| Compound | Space group | System | Method | Remark | Result |
|---|---|---|---|---|---|
| the reaction Ir(acac)(CO)2* + O* → Ir(acac)(CO)* + CO2* on Ir(100) | - | acac: acetylacetonate | r²SCAN+rVV10//rev-vdW-DF2 | the same calculation in rev-vdW-DF2 missed its lab check; only an estimate, as no saddle converged | activation barrier from the separately adsorbed reactants 1.15 eV |
| otherwise clean Si(001)-2×1, with one P atom in the nearest like top site that isn't bonded to the site | - | reaction SiH2Cl* → SiH2* + Cl* (decomposition of an adsorbed fragment; the group's Cl moves to a surface Si atom that is three or more bonds from its site, and its Si atom bonds to a surface Si atom that is two bonds from its site) at the two atoms of one dimer (Si-SiH2Cl and Si-Cl), 2.36 nm² cell | transition-state theory on r²SCAN+rVV10 | this method missed its lab check on barriers; a state with two lone dangling bonds may have a lower, spin-polarized form; may be too high, as neighbouring dimers tilt alike at a saddle; the reference surface relaxed to a lower form | log10 of the rate constant of crossing the barrier in s⁻¹ (400 °C) 6.9; log10 of the rate constant of crossing the barrier in s⁻¹ (600 °C) 8.0; log10 of the rate constant of crossing the barrier in s⁻¹ (800 °C) 8.7; log10 of the rate constant of crossing the barrier in s⁻¹ (1000 °C) 9.2 |
| AlTiN₂ | I4₁/amd, No. 141 | point defect Pd_Ti, ordered alloy | RPBE on r²SCAN geometries | not checked against measurements | solution energy (against bulk Pd and bulk Ti) 5.75 eV |
| an antiparallel bilayer of CdCl2 on ZrSe2 with its upper layer shifted 7/12 of the cell's long diagonal from AbC CbA stacking | - | sites lettered from the bottom, anions in capitals, strained to a common lattice, AbC AcB is at 1/3 | r²SCAN+rVV10 | not checked against measurements | energy relative to AbC AcB stacking 14.72 meV per unit cell; interlayer spacing between the facing atomic planes 3.189 Å; electrostatic potential step (vacuum above minus below) 47.2 mV |
| OH-terminated α-cristobalite SiO₂(101) with 4.9 OH nm⁻² as single silanols | - | reaction O-SiH3* + Me2NNH2 → O-SiH2(NHNMe2)* + H2 (co-reactant's ligand exchange; following O-H* + SiH3(NiPr2) → O-SiH3* + HNiPr2; the grafted Si is bonded to one O of the surface), 1.63 nm² surface cell | r²SCAN+rVV10 | charges from the smooth valence density | Bader charge of the reacting O atom at the transition state -1.47 e; Bader charge of the reacting Si atom at the transition state 2.85 e; Bader charge of the reacting N atom at the transition state -1.16 e |
| polar orthorhombic (Pca21) Hf₀.₅Zr₀.₅O₂ with Ga on 3.12% of the cation sites and P on 3.12% of the cation sites | - | stress-free boundary conditions, one quasirandom Hf₁₅Zr₁₅GaPO₆₄ simulation cell, whole-cell polarization switching that swaps polar and spacer layers | HSE06 on r²SCAN+rVV10 geometries | not checked against measurements; may be too low, as this method's own top may lie elsewhere; another path to the same state is lower | switching barrier 39.9 meV per formula unit |
| amorphous GaZnO_x (Ga/Zn = 1/1) | - | O atom (neighbours Ga at 1.80 Å (which has 4 O), Ga at 1.84 Å (4 O), Zn at 1.96 Å (4 O)), no defects, quench #5, broadening = 1 eV, energy calibrated to expt. ZnO peak | r²SCAN with a full core hole | not checked against measurements; a learned potential made the glass | peak cross-section of the O K-edge absorption (1st of 2 peaks) 1.17 Mb; peak cross-section of the O K-edge absorption (2nd of 2 peaks) 0.73 Mb |
| hexagonal gallium mononitride | - | Sc_Ga–Si_Ga center, net charge +1 e | r2SCAN | - | Bader charge of N (one atom 1.1 Å from the defect's centre) -1.92 e; Bader charge of N (mean over 2 atoms 2.4 Å from the defect's centre) -1.85 e; Bader charge of N (mean over 2 atoms 2.6 Å from the defect's centre) -1.66 e; Bader charge of Ga (one atom 2.7 Å from the defect's centre) 1.61 e; Bader charge of Ga (mean over 3 atoms 2.8 Å from the defect's centre) 1.61 e; Bader charge of N (one atom 3.2 Å from the defect's centre) -1.86 e |